## Ni2SnSb in P-6m2, neutral Ni vacancy, 32-atom cell, from the pure elements
PET-OMat-S (machine-learned potential) results
E_f: 0.82 eV

## Ca6Ge2O in P21/c, neutral N_i defect, vs. pure elements, 36 atoms/cell
r2SCAN meta-GGA results
remark: doubtful
E_f: -3.44 eV

## Pt3CoTi4Si4 in Pm, neutral Va_Ti defect (next to 1 Co, 5 Pt, 5 Si and 4 Ti), vs. pure elements, 24 atoms/cell
HSE06 hybrid DFT results
remark: doubtful: it includes the strain energy of another functional's geometry
E_f: 3.57 eV

## MoWSeTe3, neutral Va_W defect in a sheet, vs. pure elements, 36 atoms/cell
GGA-PBEsol results
E_f: 3.81 eV